compound & space group & system & functional & remark & result \\
\hline
NH2/NH-terminated amorphous Si3N4 (4.3 NH2/nm², 4.3 NH/nm²) & - & tricarbonyl(trimethylenemethane)ruthenium adsorbed on a full inhibitor layer of CF3COOH (bound by CF3COOH + NH2* → C2O2F3* + NH3; 3.4 per nm²), 1.16 nm² cell & transition-state theory on optB88-vdW//r²SCAN+rVV10 & not checked against measurements; one patch of a glass that a learned potential made; the slab has a lower form; with estimated vibrations & Arrhenius activation energy Ea,des for desorption of the intact molecule, T = 250 °C 0.63 eV; decadic logarithm of the molecular desorption rate constant in s⁻¹ at 150 °C 10.1; decadic logarithm of the molecular desorption rate constant in s⁻¹ at 250 °C 11.5; decadic logarithm of the molecular desorption rate constant in s⁻¹ at 350 °C 12.5 \\
low-density amorphous InGaZnO4 (4.75 g/cm³) & - & H atom (neighbours Zn at 1.65 Å (which has 3 O), Ga at 1.85 Å (3 O); nearest O at 2.74 and 2.75 Å) at an O vacancy holding two H (charge 0; as two H on metals; the missing O was bonded to 1 Ga and 2 Zn; nearest metals Ga at 1.8 Å, Zn at 2.0 Å, Zn at 2.8 Å, In at 2.9 Å and Ga at 3.7 Å) & LAK on r²SCAN geometries & such values missed their lab check, which had only other elements; a learned potential made the glass & ²H NMR quadrupolar coupling parameter C_Q 0.067 MHz; EFG asymmetry parameter η 0.12 \\
amorphous SiO2 with 1.4 free OH per nm² & - & etch step (*O)SiF3 + HF(g) + H2O(g) → *OH + H2O(g) + SiF4(g) (HF breaking the last Si-O back bond, with H2O as the proton's relay; once the site has reacted with 2 HF), at the Si that starts bonded to F at 1.56, F at 1.57, F at 1.58 and O at 1.59 Å, whose 1.59 Å bond breaks, 1.45 nm² cell & r²SCAN+rVV10 & one patch of a glass that a learned potential made; one site of one small amorphous model; the surface is metastable, as it has a lower form & HOMO level of the slab before the etch step (E_vac = 0) -8.30 eV; LUMO level of the slab before the etch step (E_vac = 0) -2.38 eV; E_HOMO − E_vac of the slab (after the step, any gaseous product desorbed) -8.03 eV; E_LUMO of the reacted slab (E_vac = 0, any gas product removed) -2.09 eV \\
m-HfO2(001), clean surface & - & etch step CF3I(g) → CF3 (on 1 O) + I (on 2 Hf) (CF3I breaking its C-I bond), 1.06 nm² cell & r²SCAN+rVV10 & the surface is metastable, as it has a lower form & zero-point correction to the activation barrier from the adsorbed state -0.03 eV; zero-point vibrational energy correction to the TS energy, with separated reactants as the zero of energy -0.02 eV; zero-point correction to the adsorption energy before reaction 0.02 eV; ZPE(product) − ZPE(separated reactants) 0.07 eV \\
2×1-reconstructed clean Si(001) & - & reaction GeH4(g) → GeH3* + H* (dissociative adsorption) at the two atoms of one dimer (bare Si and bare Si), 2.36 nm² cell & r²SCAN+rVV10 & not checked against measurements & energy of adsorption before reaction, with negative values for bound states -0.45 eV; product energy referenced to the separated reactants -2.36 eV \\
copper & Fm-3m, cubic & Cu-site S at the energy barrier top for 1/6[11-2] shear on (111) & r2SCAN & not checked against measurements & E_seg at the site nearest the fault plane, negative for binding -0.188 eV; Δγ per 1% of sites (dilute random solution estimate) -12.0 mJ/m² \\
structural model 2 of SiO2 on (111)-oriented Si & - & mean line of the regular Si atoms inside the amorphous SiO2 in a stack & PBEsol on HSE06 geometries & one small model of the interface; the frozen core made Si's shifts 12% too large in test molecules & standard deviation of the initial-state Si 2p core-level shift across atoms 0.16 eV \\
alpha-alumina & - & C_O–C_O, charge -2, atom: C with 4 Al at 1.89 to 2.05 Å and 1 C at 1.90 Å, part of the defect & PBEsol ΔSCF on r²SCAN geometries & such values missed their lab check; less sure, as charge may have moved towards the hole & C 1s XPS chemical shift vs. C on the Al site (q = +1) -11.00 eV \\
gas-phase reaction Mo(OEt)6 → Mo(OH)(OEt)5 + C2H4 & - & - & transition-state theory on r²SCAN-D4//PBE0-D3(BJ) & not checked against measurements & log10 of the first-order rate coefficient at the high-pressure limit, in s⁻¹, at 200 °C -13.0; log10 of the first-order rate coefficient at the high-pressure limit, in s⁻¹, at 300 °C -8.3; log10 of the first-order rate coefficient at the high-pressure limit, in s⁻¹, at 400 °C -5.0 \\
gaseous MoI5 & - & name: molybdenum pentaiodide & ωB97M-V//ωB97X-D3(BJ) & a ground state's spin is unsure & energy of the optimised, rearranged cation relative to the vertically ionised molecule -0.23 eV \\
amorphous 2:2:1 indium-gallium-zinc oxide & - & O atom (bonded to 1 In and 2 Ga at 1.84 to 2.12 Å) (the higher in coupling of 2 such), defect-free, quenched sample 4 & r2SCAN & such values missed their lab check; a learned potential made the glass & C_Q (e²qQ/h) of ¹⁷O 6.08 MHz; EFG asymmetry parameter η 0.01 \\
Al2O3 on In0.5Ga0.5As(001) (cation-term.) & - & O atom (bonded to 3 Al at 1.75 to 1.87 Å; 1.4 Å into the amorphous Al2O3 from the interface) in a stack & r²SCAN ΔSCF on HSE06 geometries & atoms' shifts narrowly missed their lab check; one small model of the interface; the alloy is an ordered stand-in & O 1s core-electron binding energy shift (ΔCEBE), with the a-Al2O3 interior average set to zero -0.71 eV \\
an extra H atom in amorphous Ta36Si14N50 & - & mean over cells, without zero-point energy & PBEsol on rescaled r²SCAN geometries & not checked against measurements; a cell of the glass isn't fully settled; for H in metallic glasses such barriers are mostly above the measured ones; a learned potential made the glass & per-atom permeation barrier relative to gaseous H2 0.95 eV; activation barrier for diffusion 1.49 eV \\
SiHBr_ad → SiBr_ad + H_ad on TiSi2(021) (C49 phase, Si termination, axes b > c > a) & - & - & harmonic transition-state theory on rev-vdW-DF2 & this method missed its lab check on barriers & log10(k1/s⁻¹), forward step, T = 200 °C 11.3; log10(k1/s⁻¹), forward step, T = 300 °C 11.6; log10(k1/s⁻¹), forward step, T = 400 °C 11.9; log10(k_rev/s⁻¹) at 300 °C, per site at unit coverages 7.0 \\
palladium monogermanide & Pnma, orthorhombic & [001](010) slip, between atomic planes 1.78 Å apart, axes b < a < c & LDA on r²SCAN geometries & not checked against measurements & unstable stacking-fault energy, relaxed only along the normal 1353 mJ/m² \\
tetragonal (P42/nmc) ZrO2 with Ti on 12.5% of the cation sites & - & clamped to the polar phase's (001) plane at +2% biaxial strain, in its own lowest orientation, one quasi-random Zr28Ti4O64 cell & LDA & not checked against measurements; the tetragonal cell is distorted, and is tetragonal only on average & mean electronic dielectric constant 5.61 \\
Ge-doped GaN (P63mc, 6.25% of N sites substituted, 2.7×10²¹ cm⁻³) & - & periodic array of neutral dopants, at the undoped r2SCAN lattice, no spin-orbit coupling & HSE06 on r²SCAN geometries & not checked against measurements; the valence band edge is ill-defined & calculated mean energy of the second-lowest majority-spin Ge p level in the gap (above the valence band edge) 0.810 eV; calculated bottom of the second-lowest majority-spin Ge p level in the gap (above the valence band edge) 0.670 eV; calculated top of the second-lowest majority-spin Ge p level in the gap (above the valence band edge) 0.930 eV; filling of the second-lowest majority-spin Ge p level in the gap 100 %; share on Ge of the second-lowest majority-spin Ge p level in the gap 32 % \\
fcc Cu(111) / Pd3Si-terminated Fe2P-type Pd2Si(0001) junction & - & listed from the bottom up, matched at 7:1 surface cells, strained by up to 1.7%, each crystal's close-packed rows turned from the last one's by 10° & RPBE & the same calculation in r2SCAN missed its lab check; an idealized interface & work of adhesion between the lower Cu and the upper Pd2Si 1.68 J m⁻² \\
gaseous Co(iPr-amd) & - & name: (N,N'-diisopropylacetamidinato)cobalt & ωB97M-V//ωB97X-D3(BJ) & - & spin multiplicity of the ground state 3 \\
oxidative attack of H2O2 on the Si–Si bond of SiF3–Si(SiH3)3 (a cluster representing silicon) in water & - & 3 further explicit waters, etchant at 1 mol/L, multistep oxidation & ωB97M-V/SMD//B3LYP-D4 & this method missed its lab check & electronic energy of the pre-reaction complex with respect to the separated reactants -30.7 kJ mol⁻¹; electronic energy of the first transition state (Si–O bond formation with hydrogen transfer) with respect to the isolated reactants -23.5 kJ mol⁻¹; ΔEel(separated reactants → intermediate adduct) -34.1 kJ mol⁻¹; electronic energy of the second transition state relative to the separated reactants (Si-O forms, Si-Si breaks, O-O breaks and H transfer) -1.9 kJ/mol; ΔEel(separated reactants → product complex) -559.2 kJ mol⁻¹ \\
β-Mo2N(001) surface reaction N2H4(ad) + F(ad) → NH2NH(ad) + HF(ad) (Mo/N termination) & - & - & harmonic transition-state theory on RPBE//rev-vdW-DF2 & - & log10(k_rev/s⁻¹) at 300 °C, per site at unit coverages 9.9 \\
quartz-type germanium dioxide & - & Mg_i & r2SCAN & - & dNN(Mg–O) at q = +2 2.02 Å; dNN(Mg–O) at q = 0 1.85 Å \\
molybdenum disilicide & I4/mmm, tetragonal & substrate-free layer, 0.68 nm thick, parallel to the (110) plane, 3 atomic layers, with 5.6 F atoms/nm² adsorbed in an ordered layer on the top face, 300 K, current along [1-1-1] & r2SCAN & not checked against measurements & width-normalized ballistic conductance at ΔEF = -0.2 eV 7.17 G₀/nm; width-normalized ballistic conductance at ΔEF = -0.1 eV 6.05 G₀/nm; width-normalized ballistic conductance at ΔEF = +0.1 eV 3.79 G₀/nm; width-normalized ballistic conductance at ΔEF = +0.2 eV 4.12 G₀/nm \\
the reaction IrO3* → IrO2* + O* on Ir(111) & - & - & rev-vdW-DF2 & - & r(Ir···O) of the scissile bond in the transition structure 2.27 Å; magnitude of the TS imaginary frequency with the slab atoms held fixed 226 1/cm; total net Bader charge of the adsorbed species in the TS geometry -0.93 e; ZPE correction to the forward barrier -0.03 eV \\